Computed values

r2SCAN+rVV10 run on Ga3Mo3Si2As in C2, no. 5 finished: formation enthalpy = -0.27 eV atom⁻¹
G0W0 with spin-orbit coupling run on AlMg2LiTe4 in I-42m, no. 121 finished: calculated E_gap = 3.88 eV
r2SCAN meta-GGA run on Ba2AlNbO6 in P63/mmc, (11-24) surface finished: surface formation energy = 1.26 J m-2
HSE06+D3 run on CuBr in Pnma, no. 62 finished: formation enthalpy = -0.37 eV atom⁻¹; vs observed: CuBr (F-43m): formation enthalpy -104.6 kJ/mol (298 K)
r2SCAN meta-GGA run on Mo3B in Cmcm, no. 63, dilute Cu dopant finished: Cu solution energy E_sol = 0.88 eV, enthalpy of solution of Cu at saturation = 0.88 eV, Cu-induced volume change per dopant atom = -3.8 Å3, excess of the dissolution enthalpy at saturation over its element-referenced value = 0.00 eV
r2SCAN meta-GGA run on calcium-ferrite-type CaGa2O4 in Pnma finished: formation enthalpy = -2.45 eV atom⁻¹
r2SCAN meta-GGA run on NiPtZn2 in P4/mmm, (101) surface, no spin finished: WF = 4.42 eV
r2SCAN meta-GGA run on LaBaSiO3N in Pnma, no. 62 finished: density ρ = 5.88 g/cm³, E_coh per atom = 6.30 eV atom⁻¹
r2SCAN+rVV10 run on BiBa5O7 in C2/m, no. 12, neutral barium vacancy defect (VBa), Ba-rich growth conditions finished: defect formation energy = 3.95 eV
r2SCAN meta-GGA run on FeCu3S4 in I-42m, no. 121 finished: formation enthalpy = -0.41 eV atom⁻¹
r2SCAN meta-GGA run on Zr8In5N11 in P-3m1, no. 164 finished: density ρ = 6.53 g/cm³, ΔE vs. competing phases = 62 meV/atom, E_coh per atom = 5.94 eV atom⁻¹, N(E_F) = 0.18 per eV per atom
r2SCAN meta-GGA run on IrBaO3 in Pnma, no. 62 finished: density ρ = 8.45 g/cm³, ΔE vs. competing phases = -4 meV/atom, E_coh per atom = 5.36 eV atom⁻¹, N(E_F) = 0.55 per eV per atom; vs observed: IrBaO3 (9R, C2/m): density 8.84 g/cm³ (crystallographic density)
r2SCAN meta-GGA run on Bi2Pd15Sr3 in P4/mmm, no. 123 finished: average volume per atom = 18.0 Å3/atom
DFT (PBEsol) run on Al5GeP4 (120) surface in I-4, no. 82 finished: surface formation energy = 0.84 J m-2
r2SCAN meta-GGA run on MoVZn2LiO8 in R3, no. 146 finished: density ρ = 3.55 g/cm³
r2SCAN meta-GGA run on ZrTmGe4 (013) surface in Amm2, no. 38 finished: surface formation energy = 1.20 J m-2
r2SCAN meta-GGA run on Ni2CuZn2Ga in P4/mmm, (102) surface, no spin finished: surface formation energy = 1.57 J m-2
r2SCAN meta-GGA run on IrScSr in P4/nmm, no. 129 finished: density ρ = 7.03 g/cm³, ΔE vs. competing phases = 104 meV/atom, E_coh per atom = 4.96 eV atom⁻¹, N(E_F) = 0.42 per eV per atom
r2SCAN+rVV10 run on Rb31GaB2F8Br24Cl6 in R3m, no. 160 finished: density ρ = 3.30 g/cm³, E_coh per atom = 3.47 eV atom⁻¹
the study of doping limits (r2SCAN+rVV10, against HSE06's band edges) run on Hg5In2S8 in I-4m2 finished: lowest Fermi level attainable by p-type doping, referenced to the VBM = 0.97 eV, n-type doping limit (E_CBM − E_F) = -0.29 eV
r2SCAN+rVV10 run on RbHTe2O6F2 in P1, no. 1 finished: density ρ = 4.20 g/cm³, ΔE vs. competing phases = 33 meV/atom, E_coh per atom = 3.73 eV atom⁻¹
r2SCAN meta-GGA run on RbKSi2 in P23 finished: average volume per atom = 33.3 Å3/atom
r2SCAN meta-GGA run on Si5O4N4 in Pmc21, interstitial He finished: binding energy (BE) of one additional He atom = -0.27 eV
r2SCAN+rVV10 run on InY2RbSe4 in R-3m, no. 166 finished: formation enthalpy = -1.77 eV atom⁻¹